compound, space group, system, method, WF [eV]
Al2 In3 P5, C2/m, "(100) facet, slab thickness = 16.2 Å", DFT-LDA, 4.86
Al1 Co2 Ti3, P4/mmm, "(110) facet, slab thickness = 6.0 Å", GGA-PBEsol, 4.18